Computed values

aluminum diffusion along the Σ=13 (431)[-111] symmetric tilt boundary of body-centred cubic Mo by PBEsol (remark: the same calculation in r2SCAN missed its lab check) → segregation energy relative to the most stable site in bulk Mo (negative = favourable) -0.10 eV